DFT results

Crystal & System & Functional & Bond angle Si-O-Si [degrees] \\
\hline
Si-I & oxygen-germanium pair ($\mathrm{O_{i}}$–$\mathrm{Ge_{Si}}$), charge 0, C1 but nearly Cs symmetry, atom: the defect's O, with 2 Si as neighbours & r2SCAN & 166 \\